Calculated properties

wurtzite GaN (#186), Rh atom occupying a Ga lattice site, on 1 of 18 sublattice sites by r2SCAN meta-GGA => substitution energy 4.91 eV
Zr6CoSn2 (P-62m), Hf substituting for Zr (13-fold site), 1 in 18 by r2SCAN+SOC (remark: doubtful: it includes the strain energy of another functional's geometry) => substitution energy 0.23 eV